Calculations on the band of the bend of OH bonded to B and Hf (mixed with the bend of OH bonded to Hf and Si; the lower in wavenumber of 2 such; one mode per cell) at the reacting site after the step B-O-H* + HfCl4 → B-O-HfCl3* + HCl (earlier: BCl3 binds at O-H and loses Cl as HCl, then H2O replaces the grafted group's Cl with OH, releasing HCl (twice)) on hydroxylated (101) face of α-cristobalite SiO2 with 4.9 OH nm⁻² present as single silanols (1.6 nm² cell) with r2SCAN+rVV10 (remark: such values missed their lab check in r2SCAN+rVV10; the product may have lower forms) yield a harmonic vibrational frequency of 513 cm-1 and a ν̃_harm with H replaced by ²H of 399 cm-1.